DFT results

Sn2NiF6 [P-3], (10-10) surface, 15.2 Å film by r2SCAN => largest spin moment on one atom 1.752 μB
HfTiMoNi [F-43m, #216] by r2SCAN => formation energy -0.23 eV per atom
Ca4LuB3O10 [Cm, #8], Si-for-B substitution (Si_{B}) (site 2 of 2), 1 of 6 replaced by HSE06 (remark: doubtful: the cell isn't fully relaxed) => theoretical widest gap near the Fermi level 3.951 eV, theoretical gap between filled and empty levels 1.746 eV, net spin moment of the cell 1 μB, largest spin moment on one atom 0.100 μB
BaPt4Pd8 [C2/m, #12], neutral antisite Pd on the Pt sublattice (Pd_{Pt}), 26-atom simulation cell by r2SCAN => mean outward shift of the defect site's first shell of neighbours 0.006 Å, largest shift of a host atom 0.024 Å
Ta4Nb2Mo [Cmmm, #65] by OFR2 => volume 17.8 Å³ per atom
WRu2Al [Fm-3m, #225], neutral Ru vacancy (V_{Ru}), 32-atom simulation cell by r2SCAN => density of states within about 0.4 eV of the Fermi level 0.883 states/eV per atom
cerium monoxide (CeO) [Fm-3m, #225], (001) surface plane, 12.3-Å-thick slab by LDA => work function 2.48 eV
NpOI [P4/nmm, #129], atomically thin sheet, 1L by rVV10+SOC => largest spin moment on one atom 3.602 μB, largest orbital moment on one atom, in size 2.892 μB
Mg3Zn3S5Se(010) slab [Cm, #8], 11.8-Å-thick slab by LDA => ionization energy 6.12 eV
Rh2Pd3(0001) slab [R-3m, #166], 11.1-Å-thick slab by r2SCAN => density of states within about 0.2 eV of the Fermi level 2.286 states/eV per atom
SrRuSi3(100) slab [I4mm, #107], 6.3-Å-thick slab by PBEsol => theoretical band gap 0.00 eV
Ba6PtSb2 [P31m, #157], Pb-for-Sb substitution (Pb_{Sb}), 1 of 6 replaced by PBEsol => density of states within about 0.4 eV of the Fermi level 0.903 states/eV per atom
Ge3SeTe2 [P3m1] by GW (G₀W₀@r²SCAN) => theoretical band gap 0.58 eV
YbCuSb2(100) slab [P4/nmm, #129], 12.9-Å-thick slab by HSE06 => work function 4.34 eV
RbAgHgSe2(010) slab [C2/m, #12], 8.8-Å-thick slab by HSE06 => theoretical band gap 2.02 eV
Fe5CoPt4(110) slab [Pmmm, #47], 6.5-Å-thick slab by PBEsol => theoretical band gap 0.00 eV
CsK2InBr4 [I4/mmm] by r²SCAN-L => hole mass (harmonic mean over directions) 0.535 m_e
SrTiSn3 [P63/mmc, #194] by SevenNet-l3i5 (machine-learned potential) => bulk modulus 48 GPa
LuAuSi [P-6m2, #187], Ge-for-Si substitution (Ge_{Si}), 1 of 8 replaced by r²SCAN+SOC => density of states within about 0.4 eV of the Fermi level 0.248 states/eV per atom
SrMg2Ag(001) slab [Cmcm, #63], 8.4-Å-thick slab by HSE06 => work function 3.31 eV
TaNbO4F2 [Imm2, #44] by PBEsol => volume 15.2 Å³ per atom
A15 Ti3Ir, Mg-for-Ir substitution (Mg_{Ir}), with 25% magnesium by PBEsol => density of states within about 0.4 eV of the Fermi level 1.371 states/eV per atom
Ba4Sr2Ca3 [C2/m], (010) surface, 7.0 Å film by HSE06 => density of states within about 0.2 eV of the Fermi level 1.398 states/eV per atom
Cu2SnTe3 [Cm, #8], Se-for-Te substitution (Se_{Te}) (next to 3 Cu and 1 Sn), 1 of 15 replaced by r2SCAN => substitution energy -0.24 eV
CoPtCu2(110) slab [P4mm, #99], 3.8-Å-thick slab by HSE06 (remark: doubtful: it includes the strain energy of another functional's geometry) => surface energy 1.71 J/m²
B2 VRu [Pm-3m], Fe substituting for V, 6.25% Fe by BEEF-vdW => density of states within about 0.4 eV of the Fermi level 1.411 states/eV per atom, spin polarisation near the Fermi level 20.99 %, net spin moment of the cell 1.787 μB, largest spin moment on one atom 2.795 μB
Sc3GaAlN5 [Imm2, #44] by SCAN+rVV10 => electron effective mass 0.37 electron masses
corundum-type divanadium trioxide by r2SCAN => formation energy -2.68 eV per atom; vs experimental value: formation enthalpy = -290 kcal/mol (298 K)
Ru4IrNiAl4 [P4mm, #99], neutral Ru vacancy (V_{Ru}) (site 1 of 4), 40-atom simulation cell by r2SCAN => density of states within about 0.4 eV of the Fermi level 0.771 states/eV per atom
HfPdNiAl [P63mc], Cu substituting for Ni, 1 in 8 by MS-B86bl => density of states within about 0.4 eV of the Fermi level 0.514 states/eV per atom
Li2Si3GeAs6 [P1, #1] by PBEsol => shear modulus (Hill average) 24.11 GPa, Young's modulus (Hill average) 62.64 GPa, highest zone-centre vibration of the computed cell 427.4 cm⁻¹, energy of mixing from LiGe2As3 and LiSi2As3 in the Imm2 structure -0.127 meV/atom, Poisson's ratio (Hill average) 0.299, longitudinal speed of sound in a polycrystal 4.609 km/s
CdHg3ZnSe5 [Imm2, #44], neutral antisite Zn on the Hg sublattice (Zn_{Hg}) (site 1 of 3), 30-atom simulation cell by M05-2X => theoretical widest gap near the Fermi level 2.808 eV, theoretical gap between filled and empty levels 2.808 eV